Computed values

| Compound | Space group | System | Theory | Remark | Result |
|---|---|---|---|---|---|
| cubic zinc selenide ZnSe | F-43m, #216 | Na substituting for Zn at the Se core of a 30° Shockley partial, b = (1/6)⟨112⟩, line along ⟨110⟩, gliding on (111), most stable core structure found, 16.0 Å of dislocation line per defect | r2SCAN | - | d_NN(Na), bulk, q = -1 2.67 Å; q_Löwdin(Na), bulk, defect charge -1 0.62 e |
| Ir(cyclo-CCHCHCHCH)(C2H4)2* → Ir(C2H4)2* + cyclo-CCHCHCHCH* on Ir(100) | - | - | rev-vdW-DF2 | - | Ir-C bond length in the transition state (breaking bond) 2.91 Å; imaginary frequency of the transition state (magnitude, rigid slab) 52 cm⁻¹; q_ads(TS), net Bader charge -0.23 e; change in forward activation energy on including zero-point energy -0.05 eV |
| HCl-adsorbed a-Al2O3 (14.4 HCl/nm², initially bare surface) | - | surface unit cell of 1.11 nm² | r2SCAN+rVV10 | a rebuilt layer, which a real surface needn't reach; one patch of a glass that a learned potential made | initial mean Bader charge on lifted surface O with 1 bonds to added H -1.71 e; average Bader atomic charge after the modification, for lifted surface O bonded to 1 of the added H -1.52 e; avg. O–Al backbond length, pre-modification (only bonds left intact, raised surface O with 1 added H attached) 1.780 Å; average length of the remaining back bonds to Al on the modified surface, for lifted surface O binding 1 added H 1.829 Å |
| individual Pd adatom on the Ru(0001) slab with all fcc sites occupied by H atoms | - | - | r2SCAN+rVV10 | this method missed its lab check on metal adatoms | atomic adsorption energy with respect to the isolated atom (negative means binding) -3.396 eV |
| hydrolysis of the In–As bond in the InAs cluster model In(OH)2(H2O)-AsH2 by H2O in aqueous solution | - | hydrolytic cleavage in neat water with 6 additional explicit waters | ωB97M-V/SMD//B3LYP-D4 | this method missed its lab check; the metal has fewer neighbors than in many solids, so may react far more easily than its film; the metal may hold too few waters; ωB97M-V's barriers on metals are below measured ones | gas-phase electronic component of the free-energy barrier at 25 °C 204.3 kJ mol⁻¹; ΔΔG‡_solv (continuum model, 25 °C) -89.0 kJ mol⁻¹; zero-point component ΔE_ZPE of the Gibbs activation energy at 25 °C -13.7 kJ mol⁻¹; thermal enthalpy component of the free energy barrier at 25 °C -3.5 kJ mol⁻¹; activation entropy term −TΔS‡ at 25 °C 7.0 kJ mol⁻¹ |
| a-InGaZnO4 obtained at a quenching rate of 270 K ps⁻¹ | - | O atom (bonded to 1 In, 2 Ga and 1 Zn; 3.05 Å from the defect) at an O vacancy with one H 2.7 Å away (charge -1; as H on metal; the missing O was bonded to 1 In, 1 Ga and 1 Zn; the metals nearest to the vacant site are In at 1.3 Å, Ga at 1.6 Å, Zn at 2.7 Å, In at 3.1 Å and Ga at 3.4 Å) | r2SCAN | such values missed their lab check; a learned potential made the glass; metals trap two of the electrons, and in HSE06 such forms are almost never as stable as charge +1; the sign means little, as η is near 1 | ¹⁷O quadrupole coupling constant (C_Q) -2.45 MHz; quadrupole asymmetry parameter η 0.97 |
| elementary step Si2H6* → SiH3SiH2* + H* on the Si termination of tetragonal MoSi2(112) at 6.5 nm⁻² Br precoverage | - | 1.24 nm² surface supercell | rev-vdW-DF2 | this method missed its lab check on clean surfaces' barriers; the layer has a lower arrangement that the search missed; the surface itself rearranges; it binds differently on the clean surface | E_TS(covered) − E_TS(clean), both relative to the gas phase 0.53 eV |
| gas-phase reaction between Ti(CH3)Cl3 and OH yielding Ti(CH2)Cl3 and H2O by abstraction | - | - | transition-state theory with Eckart tunneling on ωB97M-V//ωB97X-D3(BJ) | not checked against measurements | high-pressure-limit log₁₀(reaction efficiency per collision) at 100 °C -3.9; high-pressure-limit log₁₀(reaction efficiency per collision) at 200 °C -3.8; high-pressure-limit log₁₀(reaction efficiency per collision) at 300 °C -3.6; high-pressure-limit log₁₀(reaction efficiency per collision) at 400 °C -3.5 |
| wurtzite CdS | - | Mn interstitial, at the chemical-potential limit giving the lowest formation energy, Δμ(Mn) = -0.76 eV (elemental reference) | r2SCAN+rVV10 with HSE06 band edges | a lower state may be missing; not checked against measurements | defect formation energy ΔH_D,q (q = +2, E_F = E_V) -1.49 eV; defect formation energy ΔH_D,q (q = +1, E_F = E_V) 0.47 eV; formation energy for E_F in the middle of the band gap 0.74 eV |
| lone Au adatom on stepped Pd(111) at the B step (triangular microfacet) | - | - | transition-state theory on RPBE with PBEsol's prefactor | the same calculation in r2SCAN+rVV10 missed its lab check on barriers; the slab's magnetism may be an artefact | per-path rate constant for interlayer hopping down the step at 25 °C 850000 s⁻¹; per-path rate constant for interlayer hopping down the step at 100 °C 1.5e+07 s⁻¹; per-path rate constant for interlayer hopping down the step at 250 °C 4.1e+08 s⁻¹; per-path rate constant for interlayer hopping down the step at 400 °C 2.5e+09 s⁻¹ |
| rutile O2Sn | - | vanadium incorporated on the Sn sublattice, charge 0, spin 1/2, about D2h symmetry, nucleus: O with 3 Sn at 2.05 to 2.07 Å, 3.8 Å from the atom with the most spin, mean of 4 alike | DD-PBE0 on HSE06 geometries | - | a_iso(¹⁷O) -2.84 MHz; ¹⁷O anisotropic hfi parameter (A∥ − a)/2 -0.52 MHz; ¹⁷O quadrupole coupling constant 6.57 MHz; spin-up minus spin-down electron count in the atom's Voronoi cell 0.003 electrons |
| α-quartz O2Si | P3221, #154 | Sn incorporated on the Si sublattice adjacent to Mg incorporated on the Si sublattice, charge -1, spin 1/2, about C1 symmetry, nucleus: Sn with 4 O at 1.90 to 1.93 Å, part of the defect, 1.93 Å from the atom with the most spin | HSE06 | HSE06, which gave the structure, may spread the hole too far; the isotropic part lacks core polarization | isotropic component of the tin-119 hyperfine tensor 460 MHz; ¹¹⁹Sn dipolar hyperfine coupling T (A∥ = a_iso + 2T) -11.3 MHz |
| HF adsorbed on Si-terminated PtSi(011) (axes b < a < c) precovered with 5.7 F per nm² | - | 1.58 nm² cell | RPBE//rev-vdW-DF2 | the same calculation in rev-vdW-DF2 missed its lab check on clean surfaces; the surface itself rearranges; the layer rearranges into a lower form than its reference | energy of adsorption (negative = exothermic) 0.02 eV; change in adsorption energy relative to the clean surface (positive = weaker binding) 0.06 eV |
| bare Ge(100), with buckled dimers (p(2×2)) | - | intact adsorbed Si(OEt)4, coverage 0.78 per nm² | r2SCAN on r2SCAN+rVV10 geometries | - | vacuum-level shift upon adsorption (vs. the adsorbate-free surface) -0.81 eV |
| reaction in which H2O2 oxidizes the Si-Si bond of the silicon model cluster SiH2(SiH3)-SiH3 in water | - | with 1 more explicit water and 1 M etchant, oxidation over multiple steps | LC-ωPBE-D3(BJ)/SMD//B3LYP-D4 | this method missed its lab check | Gibbs energy of activation at 25 °C taken as the largest increase from the reactants or any preceding minimum 150.7 kJ mol⁻¹; per-bond log10 TST rate (rate in s⁻¹) for 1 M etchant at T = 25 °C -13.6 |
| lattice diffusion of In in Rh | - | - | r2SCAN | this method missed its lab check | diffusion barrier of the In_RhV_Rh pair 1.88 eV |
| heterostructure of monolayer SnS2 on polar monolayer CuBiP2S6 | - | √3 × √3 R30° on 1 × 1, polar layer strained to fit, switching from the away-from-SnS2 to the toward-SnS2 dipole state | rev-vdW-DF2 | not checked against measurements | change in areal energy density -1.18 meV Å⁻²; change in the vacuum-to-vacuum electrostatic potential difference, Δ(φ_above − φ_below) 0.605 V; change in conduction band offset (SnS2 CBM minus polar-layer CBM) -0.351 eV; variation of the average electric potential at the SnS2 atomic positions, measured from the corresponding polar-layer average 0.346 V |
| amorphous Na2Si2O5 | - | one H2 molecule, at one cell's lowest site, centred 2.47 Å from the nearest atom of the undisturbed glass, closest contact H to O 2.36 Å | r2SCAN+rVV10 | not checked against measurements; a learned potential made the glass; bonds of the glass change | solution energy (relative to the free gas, negative if bound) -0.14 eV; E_sol(with ZPE) − E_sol(without ZPE) 0.11 eV |
| solid phase of Fe(C11H16N)2 | - | molecular solid, space group P21212, 2 formula units in the primitive cell | rev-vdW-DF2 | this method missed its lab check on differences between like compounds; probably too high, as the crystal has no thermal expansion or disorder | entropy change from crystal to vapour at 298 K and a pressure of 1 bar 230 J/(mol K) |
| amorphous In-Ga-Zn-O (In:Ga:Zn = 2:1:2) | - | O atom (bonded to 3 In and 1 Ga; 3.29 Å from the defect) at an O vacancy (charge 0; the missing O was bonded to 2 In and 1 Ga; nearest metals In at 1.5 Å, In at 2.0 Å, Ga at 2.1 Å, Ga at 3.2 Å and Zn at 3.4 Å) | HSE06 on r2SCAN geometries | such values missed their lab check; a learned potential made the glass | ¹⁷O quadrupole coupling constant (C_Q) 3.37 MHz |
| hexagonal titanium silicide Ti5Si3 | P63/mcm, #193 | rhodium impurity atoms dissolved, rich limits from the elemental reference phases or the onset of spontaneous vacancy formation, neglecting secondary compound phases | optB86b-vdW on r2SCAN geometries | not checked against measurements; this route is in doubt | activation energy for interstitial diffusion at equilibrium under Ti-rich conditions, referenced to the most stable site 1.71 eV; activation energy for interstitial diffusion at equilibrium under Si-rich conditions, referenced to the most stable site 1.99 eV |
| AlN | F-43m | in shear on (111) along [1-10], other stresses relaxed | RPBE | - | τ_true at shear strain γ = 21% 11.9 GPa; τ_true at shear strain γ = 24.5% 12.8 GPa; τ_true at shear strain γ = 28% 13.5 GPa; τ_true at shear strain γ = 31.5% 13.7 GPa; τ_true at shear strain γ = 33.2% 13.6 GPa; τ_true at shear strain γ = 35% 12.9 GPa |
| h-BN | P63/mmc, #194 | H interstitial adjacent to O incorporated on the N sublattice, at the measured lattice, charge 0, Cs symmetry, atom: the defect's O, with 3 B as neighbours | r2SCAN | - | Einstein wavenumber ν̃_E in the stiffest direction with the remaining atoms held fixed 847 cm⁻¹; single-atom vibrational frequency along the axis of intermediate stiffness with all other atoms frozen 672 cm⁻¹; Einstein-oscillator wavenumber ν̃_E for one atom vibrating along its axis of smallest force constant in an otherwise rigid lattice 409 cm⁻¹ |
| La-doped polar orthorhombic HfO2 (Pca2₁) with La on 12.5% of cation sites, compensating vacancies on 3.12% of O sites, and the dopants filling adjacent cation planes normal to b in turn | - | polarization flipped uniformly in a stress-free Hf28La4O62 cell, polar layers and nonpolar spacers trading roles | r2SCAN | the same calculation in r2SCAN+rVV10 missed its lab check; real films switch at far lower fields | intrinsic coercive field from the maximum slope of the switching path, forward 12.8 MV/cm; E_c,int from the path's maximum slope, backward direction 8.1 MV/cm |